crystal, space group, case, theory, remark, calculated widest gap near the Fermi level [eV]
2H-MoS2, "P63/mmc, #194", "As_S, under +1.5% of biaxial strain in the (0001) plane, 1 in 16", PBE+D3(BJ), doubtful, 0.344